Task: estimate the PBEsol result for Ga substituting for Ge (site 2 of 2) in GeSiO4 (Pmmm) (1 in 6).
Answer: a-axis lattice constant 2.787 angstrom, lattice parameter b 6.105 angstrom, cell parameter along the c axis 6.139 angstrom, average nearest-neighbor distance at the 6-coordinate dopant site 1.917 angstrom and ΔV_atom/V_atom 0.710 %

Q: What does rev-vdW-DF2 give for Zn_Al (next to 9 Al and 3 Nb) in NbMoAl10 (R-3, rhombohedral) (dopant: Zn, 2.5%)?
A: The density of states N(E) averaged over approximately E_F ± 0.4 eV is 0.261 states/eV per atom.

Q: What does PBEsol give for MgZn3CdO5 (Cm, monoclinic)?
A: The m_e* is 0.15 m₀.

Task: estimate the PBE0@PBE result for the monoclinic ZrO2 (010) surface (P2_1/c, monoclinic) (film 5.2 angstroms in thickness).
Answer: ionization potential (IP) 5.29 eV

Task: estimate the PBEsol result for the (010) surface of PdNiGe2 (P21/m) (3.5 Å film).
Answer: density of states N(E) averaged over approximately E_F ± 0.2 eV 0.595 states/eV per atom

Task: estimate the r2SCAN result for the LiFeAs (100) surface (P4/nmm, tetragonal) (film 5.7 angstroms in thickness) (remark: doubtful).
Answer: work function 4.17 eV

Q: What does r2SCAN give for Sn5C4Ge (I-4) (remark: doubtful: it includes the strain energy of another functional's geometry)?
A: The heat of formation is 0.69 eV per atom.

Q: What does WC give for GeSn4SiN8 (Pm)?
A: The m_e* is 0.17 m₀.